Within ensemble Monte Carlo (on r2SCAN's valleys corrected by HSE06), In2Te2Se (space group No. 9) is found to have a mean velocity of electrons over their first 50 nm at 100 kV/cm of 1.82 10⁷ cm/s and a drift velocity of electrons at 100 kV/cm of 0.52 10⁷ cm/s. AgMg2GaS4 (space group Pmn21) (bands: hse06, direction: fastest, kelvin: 300, field: 100, length: 50) was studied in ensemble Monte Carlo (on r2SCAN's valleys corrected by HSE06), where its mean velocity of electrons over their first 50 nm at 100 kV/cm equals 1.70 10⁷ cm/s and its electron mobility along the field by Monte Carlo equals 380 cm²/(V s). Within ensemble Monte Carlo (on r2SCAN's valleys corrected by HSE06), ZnAlAsSe (space group No. 160) is found to have a mean velocity of electrons over their first 50 nm at 100 kV/cm of 2.95 10⁷ cm/s and a drift velocity of electrons at 100 kV/cm of 1.08 10⁷ cm/s. TiSn2O6 (space group No. 136) was studied in ensemble Monte Carlo (on r2SCAN's valleys corrected by HSE06), where its mean velocity of electrons over their first 50 nm at 100 kV/cm equals 0.67 10⁷ cm/s and its drift velocity of electrons at 100 kV/cm equals 0.70 10⁷ cm/s. Within ensemble Monte Carlo (on r2SCAN's valleys corrected by HSE06), CuHg2AlS4 (space group No. 82) is found to have a mean velocity of electrons over their first 50 nm at 100 kV/cm of 2.70 10⁷ cm/s and a drift velocity of electrons at 100 kV/cm of 1.16 10⁷ cm/s. K3GaP2 (space group No. 72) was studied in ensemble Monte Carlo (on r2SCAN's valleys corrected by HSE06), where its mean velocity of electrons over their first 50 nm at 100 kV/cm equals 1.83 10⁷ cm/s and its drift velocity of electrons at 100 kV/cm equals 1.00 10⁷ cm/s. defect chalcopyrite HgGa2S4 was studied in ensemble Monte Carlo (on r2SCAN's valleys corrected by HSE06), where its mean velocity of electrons over their first 50 nm at 100 kV/cm equals 1.89 10⁷ cm/s and its drift velocity of electrons at 100 kV/cm equals 1.53 10⁷ cm/s. GaAlN2 (space group P3m1) (bands: hse06, direction: fastest, kelvin: 300, field: 100, length: 50, height: 2.29) was studied in ensemble Monte Carlo (on r2SCAN's valleys corrected by HSE06, with an input set by hand) (remark: with an input chosen by hand), where its mean velocity of electrons over their first 50 nm at 100 kV/cm equals 1.89 10⁷ cm/s and its electron mobility along the field by Monte Carlo equals 1500 cm²/(V s).